Simulation summary

When zinc-blende chromium(III) phosphide is calculated with DFT-PBEsol, the D_calc is 3.868 g/cc, the mean nearest-neighbour (NN) spacing is 2.262 angstrom, the a-axis length is 5.223 angstrom and the minimum distance from Cr to any other atom is 2.262 angstrom. As measured, CrP (Pnma) has a density of 5.49 g/cm³ (theoretical density).

We ran DFT-PBEsol on ZrSi6C5Ge2 (R3m) and found that its D_calc is 4.067 g/cc, its mean nearest-neighbour (NN) spacing is 2.050 angstrom, its a-axis length is 3.131 angstrom, its lattice parameter c is 67.12 angstrom and its mean distance between the zirconium site and the 4 closest atoms is 2.129 angstrom.